[r²SCAN] Sr3Zn2In2Ge4 in No. 164: bulk modulus K = 50 GPa
[r²SCAN] Sc4CuZn2Al in No. 166: bulk modulus K = 85 GPa
[r²SCAN] Y2MnS4 in No. 36: bulk modulus K = 76 GPa
[r²SCAN] Co4PtGa5 in No. 123: bulk modulus K = 187 GPa